{"formula": "bare Si(100) slab with p(2×2) dimer buckling", "case": "C atom (bonded to 3 H and Si; one of 3 alike) of intact adsorbed SiHMe3, adsorbed at a surface density of 0.85 × 10¹⁴ per cm²", "xc": "r²SCAN on r²SCAN+rVV10 geometries", "C Bader charge (ground state) [e]": -0.85, "Bader atomic charge q(C) in the core-hole final state, hole charge counted [e]": -1.45, "Bader electrons gained by the adsorbate upon core-hole creation (overestimates the charge transfer)": 0.16, "spread of the C 1s initial-state shifts across like atoms (highest minus lowest) [eV]": 0.11}